With AM05, we obtain for hexagonal HfZrNb₂N₄ (P6̄m2) a mean density of states in a window of roughly ±0.4 eV centred on E_F of 0.371 states/eV per atom.

With DFT (PBEsol), we obtain for Ta substituting for Sn in Ag2ZnSnS4 (I-42m) (1 in 4) (remark: doubtful) a M_tot per cell of 0.482 μB and a highest spin moment of any atom of 0.253 μB.

With PET-OMAD-S (machine-learned potential), we obtain for tetragonal cesium silver bismuth chloride (I4/m) a bulk modulus B of 28 GPa.

With r2SCAN meta-GGA, we obtain for the (101̄0) surface of hexagonal AuGa (P6₃/mmc) (10.0 Å slab) a calculated band gap E_g of 0.0 eV. In the lab, bulk AuGa (B31) shows a band gap of 0 eV (a metal, no gap).

With DD-RSH-CAM, we obtain for a substitutional Na impurity at the Cu site in chalcopyrite copper aluminium diselenide (1 out of 8) a calculated largest gap near E_F of 2.948 eV and a calculated E_LUMO − E_HOMO of 2.948 eV. Experimentally, undoped CuAlSe2 (chalcopyrite, I-42d) has a band gap of 2.71 eV.

Calculations on orthorhombic NiGa₂Al (Cmcm) with r2SCAN meta-GGA yield a mean density of states in a window of roughly ±0.2 eV centred on E_F of 0.237 states/eV per atom.

With r²SCAN+rVV10, we obtain for the neutral Tl self-interstitial in rhombohedral CsTlBr₂ (R3̄m) (periodic cell with 28 atoms) a M_tot per cell of 1 μB and a highest spin moment of any atom of 0.176 μB.

Calculations on trigonal TaNb₃V₂C₃ (P3m1) with GAM yield a mean density of states in a window of roughly ±0.4 eV centred on E_F of 0.528 states/eV per atom.

Calculations on a neutral V interstitial in Rb2VCl5Br (I4mm) (36-atom cell, from the pure elements) with r2SCAN meta-GGA (remark: doubtful: the run may have ended in a false, metastable or unconverged electronic or spin state) yield an E_form of -3.6 eV.

Calculations on a substitutional Zn impurity at the Fe site in L10 iron platinum (P4/mmm) (25% Zn-doped) with PBEsol+DMFT yield a maximum long-time d-shell magnetic moment in the paramagnetic phase of 2.721 μB and a maximum short-time (τ = 0) d-shell moment of 2.903 μB.

With HSE06 hybrid DFT, we obtain for the (110) surface of tetragonal CaZn₂Al₂ (P4/nmm) (4.1 Å slab) a calculated band gap E_g of 0.0 eV.

With GAM, we obtain for a substitutional S impurity at the O site (next to 3 Lu) in hexagonal Y₂LuScO₆ (P6̄m2) (1 out of 18) (remark: doubtful: it includes the strain energy of another functional's geometry) an energy of substitution of 4.6 eV.

Calculations on tetragonal Na₂LiPSe₄ (I4̄) with DFT (PBEsol) (remark: without LO-TO splitting) yield a highest optical phonon frequency at Γ of 416 cm⁻¹.

With DFT (PBEsol), we obtain for the (100) surface of Pb2SnSSe2 (Imm2) (8.5 Å film) a surface formation energy of 0.3 J m-2.

Calculations on Nb5Mo3 (P4/mmm) with SevenNet-0 (machine-learned potential) yield a lowest zone-centre optic mode frequency (negative when imaginary) of 48.38 cm⁻¹.

With HSE06+D3, we obtain for LaBiO2Br2 (P4mm) a median optical transition energy of 7.758 eV.